Computed values

| crystal | symmetry | theory | volume per atom [Å^3/atom] |
|---|---|---|---|
| As2BeO6 | C2 | HSE06 | 12.4 |